First-principles data

| compound | space group | theory | incompressibility [GPa] |
|---|---|---|---|
| Hf₄C₂SbP | P-6m2 | PET-OMat-S (machine-learned potential) | 160 |